Q: What does r2SCAN give for Ta2GaC [R-3m]?
A: The volume is 14.4 Å³/atom.

Task: estimate the SevenNet-l3i5 (machine-learned potential) result for ordered CaSn0.5Ge0.5Se2 [P2/m].
Answer: volume 26.7 Å³/atom

Q: What does BEEF-vdW give for Ti4CN3 [P2/m]?
A: The volume is 9.8 Å³/atom.

Q: What does HSE06 give for AgAuHgSiSeTe3 [P1]?
A: The volume is 29.9 Å³/atom.